DFT results

DFT (r2SCAN) gives the 90 O atoms in amorphous oxide with a metal composition of In:Ga:Zn = 5:1:6 (quenched structure 7, no defects) (remark: such values missed their lab check; a learned potential made the glass) a mean size of the quadrupole coupling C_Q of ¹⁷O (over all) of 3.05 MHz, a mean size of the quadrupole coupling C_Q of ¹⁷O (over the 20 bonded to 3 metals) of 4.43 MHz and a mean size of the quadrupole coupling C_Q of ¹⁷O (over the 69 bonded to 4 metals) of 2.66 MHz.
DFT (r2SCAN) predicts that the 108 O atoms in amorphous In-Ga oxide (In:Ga = 1:5) (defect-free, quenched sample 3) (remark: such values missed their lab check; a learned potential made the glass) has a mean size of the quadrupole coupling C_Q of ¹⁷O (over all) of 5.19 MHz, a mean size of the quadrupole coupling C_Q of ¹⁷O (over the 3 bonded to 2 metals) of 5.62 MHz, a mean size of the quadrupole coupling C_Q of ¹⁷O (over the 97 bonded to 3 metals) of 5.35 MHz and a mean size of the quadrupole coupling C_Q of ¹⁷O (over the 8 bonded to 4 metals) of 3.03 MHz.
HSE06 on r2SCAN geometries gives the 102 O atoms in amorphous In-Zn mixed oxide with a molar In-to-Zn ratio of 5:1 (quenched structure 6, no defects) (remark: such values missed their lab check; a learned potential made the glass) a mean size of the quadrupole coupling C_Q of ¹⁷O (over all) of 3.01 MHz, a mean size of the quadrupole coupling C_Q of ¹⁷O (over the 28 bonded to 3 metals) of 4.31 MHz and a mean size of the quadrupole coupling C_Q of ¹⁷O (over the 74 bonded to 4 metals) of 2.52 MHz.